Formula  Space group  Case  Method  Remark  Result  measured
Sn2S3Se  -  freestanding sheet  DFT-PBEsol  doubtful  me* 0.35 m₀  -
NiRh2Fe  P-6m2, hexagonal  on the lattice of FeCo2Ni  DFT-PBEsol  -  calculated VBM–CBM gap 0.00 eV  -
C-type Y2O3  -  -  hybrid DFT (HSE06)  -  calculated VBM–CBM gap 5.74 eV  band gap 5.5 eV
AlScGaInO6  Cm, monoclinic  -  SevenNet-0 (machine-learned potential)  -  formation energy from the elements -2.42 eV per atom  -
InGaSe2  -  sheet, -0.75% biaxial strain in its plane  DFT-PBE  doubtful  ionization potential (IP) 6.03 eV  -
AlSc3O6  R3, rhombohedral  -  DFT (r2SCAN)  -  me* 2.54 m₀  -
Ru5Nb4Ti  P4/mmm, tetragonal  -  AM05  -  N(E) within ~0.2 eV of EF 1.039 states/eV per atom  -
Al4NPSb2  R3m  -  PET-OMat-S (machine-learned potential)  -  atomic volume 22.1 A^3/atom  -